Calculated properties

* α-cristobalite SiO2(101) with a single-silanol surface concentration of 4.9 × 10¹⁴ cm⁻², reaction Zr-O-H* + SiMe3(NMe2) → Zr-O-SiMe3* + HNMe2 (next cycle's ligand exchange; following O-H* + ZrCl4 → O-ZrCl3* + HCl and then O-ZrCl3* + H2O → O-ZrCl2(OH)* + HCl and then O-ZrCl2(OH)* + H2O → O-ZrCl(OH)2* + HCl and then O-ZrCl(OH)2* + H2O → O-Zr(OH)3* + HCl; the grafted Zr is bonded to one O and one OH of the surface), cell area 1.63 nm²: rev-vdW-DF2//r2SCAN+rVV10 (remark: r2SCAN+rVV10 missed its lab check on barriers; the barrier may be largely the molecule's release from another site) ΔE‡ relative to the adsorbed reactants 0.44 eV, ΔE‡ relative to separated reactants -0.41 eV, reverse activation energy relative to the adsorbed products 0.85 eV, effective barrier with desorption included (largest climb from any state to a later one along the reaction path) 0.44 eV